Simulation summary

| Crystal | Symmetry | Case | Theory | Remark | Spin-up minus spin-down electron count in the atom's Voronoi cell [electrons] |
|---|---|---|---|---|---|
| monoclinic hafnium(IV) oxide | P21/c, #14 | Sn-on-Hf substitution paired with a C-on-O substitution, charge -1, spin 1/2, on the O site with 4 Hf at a mean 2.20 Å, about C1 symmetry, nucleus: C with 1 Sn at 2.06 Å and 3 Hf at 2.24 to 2.31 Å, part of the defect and with the most spin | r2SCAN on HSE06 geometries | this charge is never the stable one | 0.720 |
| 4H-carborundum | - | Sc-on-Si substitution paired with a F-on-C substitution, 4H polytype, charge +1, spin 1/2, on the hexagonal site of C and the quasi-cubic site of Si, about Cs symmetry, nucleus: Si with 3 C at 1.85 to 1.86 Å, with the most spin | PBEsol on HSE06 geometries | - | 0.374 |